Crystal & Space group & System & Functional & Remark & Result \\
\hline
SrZn2GaSi & I4mm & +0.8% uniaxial strain along [100] & r2SCAN & - & density of states within about 0.2 eV of the Fermi level 0.236 states/eV per atom; energy relative to the unstrained cell 0.384 meV/atom; uniaxial stress, positive in tension 0.853 GPa \\
SnGe3 & P-4m2 & - & PET-MAD-S 1.6 (machine-learned potential) & - & volume 26.0 Å³ per atom \\
tetragonal Al$_2$BaS$_4$ & I422 & - & TASK & doubtful & mean electron effective mass 0.69 electron masses \\
monoclinic CdHgSe$_3$Zn & Cm & - & r2SCAN+D3(BJ) & - & formation energy -0.57 eV per atom \\
monoclinic AlKSe$_2$ & C2 & - & vdW-DF3-opt2 & - & theoretical band gap 2.51 eV \\
CoV2S6 & C2/m & on the lattice of MnV2S6 & MVS & - & density of states within about 0.2 eV of the Fermi level 0.413 states/eV per atom; spin polarisation near the Fermi level 70.97 %; largest spin moment on one atom 0.624 μB \\
Ti3S2Se4 & P3m1 & - & rVV10 & without LO-TO splitting & highest zone-center phonon frequency 339 cm⁻¹ \\
orthorhombic AgSnY$_2$ & Amm2 & - & HSE06 & - & bulk modulus 66 GPa \\